{"compound": "GaAs:Be ([Be] = 10^18.5 cm⁻³, growth temperature 850 °C, anion share 0.5)", "method": "HSE (33% exact exchange) defect and phase energies with PBEsol corrections in mass action", "log10 of the solubility per cm³": 20.06, "supersaturation [eV]": -0.712}